orthorhombic Ga4Mn2O9 [Pbam] / PBE+U / magnetic moment: 0.5 Bohr magnetons per atom
monoclinic AlHf3Si3V [Pm], under uniaxial strain of +3.6% in the [010] direction / GGA-PBE / DOS within ~0.2 eV of E_F: 0.347 states/eV per atom